First-principles data

The reaction Hf(acac)* + F* + Sn(acac)2(g) → Hf(acac)2* + SnF(acac)(g) at a top Hf atom (originally bonded to 5 F and 1 O) on amorphous HfO2 with 6.7 F per nm² (1.19 nm² cell) was studied in RPBE//r2SCAN+rVV10 (remark: not checked against measurements; a state may be metastable; crowded by its periodic images; one patch of a glass that a learned potential made; the surface is metastable, as it has a lower form), where its reaction energy of ligand uptake equals 0.49 eV. The reaction Al* + F* + Zn(C2H5)2(g) → Al(C2H5)* + ZnF(C2H5)(g) at a top Al atom (originally bonded to 3 O and 3 F) on (0001) surface of fluorinated α-Al2O3, 15.3 F atoms/nm² (1.37 nm² cell) was studied in RPBE//r2SCAN+rVV10 (remark: not checked against measurements), where its reaction energy of ligand uptake equals 2.17 eV. Within RPBE//r2SCAN+rVV10, the reaction Si* + F* + Hacac(g) → Si(acac)* + HF(g) at a top Si atom (originally bonded to 3 O and 1 F) on α-cristobalite SiO2(101) with 4.9 F atoms per nm² (1.63 nm² cell) (remark: not checked against measurements) is found to have a reaction energy of ligand uptake of 1.16 eV. Within r2SCAN+rVV10, the reaction Zr* + F* + HBr(g) → ZrBr* + HF(g) at a top Zr atom (originally bonded to 6 F) on β-ZrF4(100) (1.54 nm² cell) (remark: not checked against measurements) is found to have a reaction energy of ligand uptake of 0.24 eV. The reaction Ga* + F* + Sn(acac)2(g) → Ga(acac)* + SnF(acac)(g) at the added Ga atom (originally bonded to 6 F) on GaF3(01-12) with one added GaF3 unit (2.01 nm² cell) was studied in rev-vdW-DF2//r2SCAN+rVV10 (remark: not checked against measurements), where its reaction energy of ligand uptake equals -0.95 eV. Within HSE06-D3(BJ)//r2SCAN+rVV10, the reaction Zn(Me2amd)* + F* + H(Me2amd)(g) → Zn(Me2amd)2* + HF(g) (Me2amd = N,N'-dimethylacetamidinate) at a top Zn atom (originally bonded to 5 F) on ZnF2(110) (1.65 nm² cell) (remark: not checked against measurements; a state may be metastable) is found to have a reaction energy of ligand uptake of 0.21 eV. The reaction AlI* + F* + SiI4(g) → AlI2* + SiFI3(g) at a top Al atom (originally bonded to 5 F) on AlF3 in amorphous form (1.39 nm² cell) was studied in ωB97M-V//r2SCAN+rVV10 (remark: not checked against measurements; one site of one small amorphous model), where its reaction energy of ligand uptake equals 0.05 eV. The reaction In(acac)* + F* + Sn(acac)2(g) → In(acac)2* + SnF(acac)(g) at a top In atom (originally bonded to 3 O and 3 F) on fluorinated bixbyite In2O3(111), with 3.4 F per nm² (1.78 nm² cell) was studied in ωB97M-V//r2SCAN+rVV10 (remark: not checked against measurements; a state may be metastable), where its reaction energy of ligand uptake equals -0.07 eV. Within HSE06-D3(BJ)//r2SCAN+rVV10, the reaction Hf(C2H5)2* + F* + Zn(C2H5)2(g) → Hf(C2H5)3* + ZnF(C2H5)(g) at a top Hf atom (originally bonded to 6 F) on HfF4(100) (1.52 nm² cell) (remark: not checked against measurements) is found to have a reaction energy of ligand uptake of 1.73 eV. Within ωB97M-V//r2SCAN+rVV10, the reaction Ca* + F* + Hacac(g) → Ca(acac)* + HF(g) at a top Ca atom (originally bonded to 7 F) on CaF2(111) (1.52 nm² cell) (remark: not checked against measurements) is found to have a reaction energy of ligand uptake of 0.43 eV. The reaction La* + HCOOH(g) → La(HCOO)* + H* (on O) at a top La atom (originally bonded to 6 O) on bare hexagonal La2O3(0001) (1.20 nm² cell) was studied in r2SCAN+rVV10 (remark: not checked against measurements), where its reaction energy of ligand uptake equals -1.96 eV. Within HSE06-D3(BJ)//r2SCAN+rVV10, the reaction Hf(hfac)* + F* + Hhfac(g) → Hf(hfac)2* + HF(g) at a top Hf atom (originally bonded to already come out onto the surface, 6.3 Å from its site, and has 6 F) on fluorinated monoclinic HfO2(-111), with 18.3 F per nm² (in a rebuilt form of the surface, 1.31 nm² cell) (remark: not checked against measurements; crowded by its periodic images; the surface has many rebuilt forms, and lower ones may exist; the surface is metastable, as it has a lower form) is found to have a reaction energy of ligand uptake of -0.94 eV. Within rev-vdW-DF2//r2SCAN+rVV10, the reaction Sc* + F* + HCOOH(g) → Sc(HCOO)* + HF(g) at a top Sc atom (originally bonded to 5 F) on five-coordinate site of ScF3(100) (1.62 nm² cell) (remark: not checked against measurements) is found to have a reaction energy of ligand uptake of -0.62 eV. Within rev-vdW-DF2//r2SCAN+rVV10, the reaction Hf* + PMe3(g) → Hf(PMe3)* at a top Hf atom (originally bonded to 6 F) on HfF4(100) (1.52 nm² cell) (remark: not checked against measurements) is found to have a reaction energy of ligand uptake of -1.54 eV. The reaction Li* + F* + Ga(NMe2)3(g) → Li(NMe2)* + GaF(NMe2)2(g) at a top Li atom (originally bonded to 5 F) on LiF(100) (1.18 nm² cell) was studied in rev-vdW-DF2//r2SCAN+rVV10 (remark: not checked against measurements), where its reaction energy of ligand uptake equals 2.21 eV. The reaction In* + TMEDA(g) → In(TMEDA)* (TMEDA = tetramethylethylenediamine) at a top In atom (originally bonded to 6 F) on InF3(01-12) (1.17 nm² cell) was studied in RPBE//r2SCAN+rVV10 (remark: not checked against measurements), where its reaction energy of ligand uptake equals -0.38 eV.